Computed values

[ωB97X-D3(BJ)] protonolysis channel of the gas-phase AlH(CH3)2 + HN(CH3)2 reaction leading to Al(N(CH3)2)(CH3)2 + H2: d(Al–N) of the new bond in the first product = 1.78 Å, Mayer bond index for the Al-N bond formed in the first product = 1.14, charge on Al in the first product from Hirshfeld population analysis = 0.57 e, newly formed H–H bond length in the second product = 0.76 Å, H–H Mayer bond order (newly formed bond, second product) = 1.00
[ωB97X-D3(BJ)] transition state of the gas-phase ligand exchange Ir(Me-amd)(CO)2 + Al(CH3)3 → Ir(CH3)(CO)2 + Al(Me-amd)(CH3)2, singlet path, step 1 of 2; Me-amd: N,N'-dimethylacetamidinate: Al–N separation for the bond created by the reaction = 1.99 Å, Mayer bond order for the aluminum–nitrogen bond established in the course of the reaction = 0.50